DFT results

Calculations on CaThRh4 [F-43m] with r²SCAN yield a ρ_calc of 10.52 g/cc, an energy relative to the most stable decomposition products of -10 meV per atom, an E_coh of 5.64 eV atom⁻¹ and a DOS at EF of 0.51 per eV per atom.
With HSE06+D3, we obtain for CuCd2GaTe4 [I-42m] a ΔEf of -0.39 eV atom⁻¹.
With GGA-PBEsol, we obtain for hexagonal AlNb4C2 [P6_3/mmc] a calculated band-gap energy of 0.00 eV.
With r2SCAN+rVV10, we obtain for tetragonal Zn2Au2Ba (112) [I4/mmm] an E_surf of 0.87 J/m2.